Task: estimate the r2SCAN+rVV10 result for initially unpassivated molybdenum (110) surface with bromine adsorbed to an areal density of 1.2 atoms/nm² (0.84 nm² surface cell).
Answer: number of broken back bonds in the cell 0.0

Task: estimate the r2SCAN+rVV10 result for Si(111)(2×2) + 1.3 H/nm², adsorbed on the bare adatom–rest-atom surface (1.53 nm² surface cell).
Answer: number of broken back bonds in the cell 0.0

Task: estimate the r2SCAN+rVV10 result for a rearranged form of bare β-Si3N4(0001), after replacing 2 N by 3 O at 5.3 places per nm² (1.50 nm² surface cell) (remark: a rebuilt layer, which a real surface needn't reach; the slab may be too thin).
Answer: number of broken back bonds in the cell 1

Q: What does r2SCAN+rVV10 give for hydroxylated monoclinic HfO2(-111), with 2.3 terminal OH and 2.3 bridging OH per nm², after adsorbing 1.5 HF per nm² (1.31 nm² cell)?
A: The number of broken back bonds in the cell is 0.0.

Q: What does r2SCAN+rVV10 give for initially unpassivated copper (111) surface with oxygen adsorbed to an areal density of 13.7 atoms/nm² (0.66 nm² surface cell) (remark: a rebuilt layer, which a real surface needn't reach)?
A: The number of broken back bonds in the cell is 36.

Task: estimate the r2SCAN+rVV10 result for HCl-adsorbed a-Al2O3 (2.7 HCl/nm², initially bare surface) (1.11 nm² surface cell) (remark: a rebuilt layer, which a real surface needn't reach; one patch of a glass that a learned potential made).
Answer: number of broken back bonds in the cell 1